DFT results

Q: What does LAK on r²SCAN geometries give for a Ga atom (bonded to 4 O; 3.55 Å from the defect) at interstitial H (charge +1; as a hydroxyl; nearest metals In at 2.6 Å, In at 2.7 Å, Ga at 3.0 Å, Ga at 3.0 Å and Zn at 3.4 Å) in InGaZnO₄ in the amorphous state (remark: such values missed their lab check; a learned potential made the glass)?
A: The quadrupole coupling C_Q of ⁷¹Ga is -8.7 MHz.

Q: What does r²SCAN with semicore states give for a Ga atom (bonded to 4 O at 1.81 to 1.90 Å) (the higher in coupling of 2 such) in amorphous In-Ga-Zn oxide (In:Ga:Zn = 2:2:1) (defect-free, quenched sample 1) (remark: such values missed their lab check; a learned potential made the glass)?
A: The quadrupole coupling C_Q of ⁷¹Ga is 17.8 MHz.

Task: estimate the HSE06 on r²SCAN geometries result for a Ga atom (bonded to 4 O at 1.85 to 1.88 Å) in amorphous In-Ga-Zn-O (In:Ga:Zn = 2:1:1) (pristine structure from quench run 2) (remark: such values missed their lab check; a learned potential made the glass).
Answer: quadrupole coupling C_Q of ⁷¹Ga 5.9 MHz

Q: What does r²SCAN give for a Ga atom (bonded to 4 O; 2.67 Å from the defect) at an O vacancy (charge +2; the missing O was bonded to 1 Ga and 2 Zn; nearest metals Zn at 2.4 Å, Zn at 2.5 Å, Ga at 2.7 Å, In at 2.9 Å and Ga at 3.4 Å) in amorphous In-Ga-Zn-O (In:Ga:Zn = 5:1:3) (remark: such values missed their lab check; a learned potential made the glass)?
A: The quadrupole coupling C_Q of ⁷¹Ga is 13.7 MHz and the field-gradient asymmetry η is 0.83.

Q: What does r²SCAN with semicore states give for a Ga atom (bonded to 5 O at 1.90 to 1.98 Å) in Ga₂O₃ in the amorphous state (pristine structure from quench run 4) (remark: such values missed their lab check; a learned potential made the glass)?
A: The quadrupole coupling C_Q of ⁷¹Ga is 33.8 MHz.